{"formula": "(11-20) BiSb surface", "sg": "R3m", "case": "8.9 Å slab", "xc": "PBEsol", "mean nearest-neighbour distance [angstrom]": 2.978, "film thickness measured between the outermost atomic centers [angstrom]": 7.072, "minimum nearest-neighbour distance [angstrom]": 2.973}
{"formula": "Li2Pd4ZnSn", "sg": "R-3m", "case": "silver substitutional on zinc (AgZn), 1 out of 4", "xc": "r²SCAN", "substitution energy E_sub [eV]": 1.14}
{"formula": "(110) Sc2CN surface", "sg": "P4/mmm", "case": "6.9 Å slab", "xc": "PBE", "γ_surf [J m⁻²]": 1.21}
{"formula": "ordered Sn0.375Ge0.625S0.375Se0.625", "sg": "Pm", "xc": "rev-vdW-DF2", "lattice parameter a [angstrom]": 8.820, "lattice parameter b [angstrom]": 3.922, "cell parameter along the c axis [angstrom]": 11.94, "ρ [g/cm³]": 5.229, "mean nearest-neighbour distance [angstrom]": 2.583, "angle between the a and c axes of the conventional cell [°]": 111.4}